Task: estimate the DFT-HSE06 result for CaScZn4 (Pmmm, No. 47).
Answer: cell volume per atom 19 A^3/atom